PET-OMat-S (machine-learned potential) predicts that cubic SrTiO3 [Pm-3m] (+2.4% uniaxial strain along [111], other dimensions held) has an energy relative to the unstrained cell of 6.698 meV/atom and a uniaxial stress, positive in tension of 7.101 GPa.
MACE-MPA-0 (machine-learned potential) predicts that FeCoCu [#156] has a shear modulus (Hill average) of 54.27 GPa, a Young's modulus (Hill average) of 145.0 GPa, an elastic constant C11 of 256.4 GPa, an elastic constant C12 of 113.9 GPa, an elastic constant C13 of 82.43 GPa and an elastic constant C33 of 261.2 GPa.